Calculated properties

crystal  case  method  remark  result
Cd adatom on free-standing 1H-MoSe$_{2}$ monolayer with a MoSe_3 vacancy cut from the upper face, one Mo removed with three of its Se neighbours  activated state for permeation through the membrane  r2SCAN+rVV10  -  distortion energy of the sheet 1.26 eV
single P atom on free-standing h-BN (monolayer), four-atom vacancy of one N and its three neighbours, 6 rim atoms → O  transition-state structure for through-plane transport  r2SCAN+rVV10  -  strain energy of the sheet 0.27 eV; net spin magnetic moment μ$_{s}$ 1 μB
one Sr adatom on free-standing monolayer 1H-MoS$_{2}$ with a 21.8° pentagon-heptagon tilt boundary containing S-S bonds  activated state for permeation through the membrane  r2SCAN+rVV10  -  distortion energy of the sheet 4.24 eV
one Ar atom on free-standing graphene with a trivacancy  transition-state structure for through-plane transport  r2SCAN+rVV10  -  strain energy of the sheet 0.74 eV; net spin magnetic moment μ$_{s}$ 0.00 μB
one S atom on free-standing monolayer 1H-MoS2 with O in place of one S of the upper face  transition-state structure for through-plane transport  r2SCAN+rVV10  bonds of the sheet break open; the guest pulls one of the sheet's atoms from its place; changing places with one of the sheet's atoms may be far easier  strain energy of the sheet 7.63 eV; net spin magnetic moment μ$_{s}$ 0.00 μB